Computed values

compound  symmetry  functional  theoretical minimum vertical band gap [eV]
SnZnLa<sub>2</sub>O<sub>6</sub>  R-3  PBE  2.891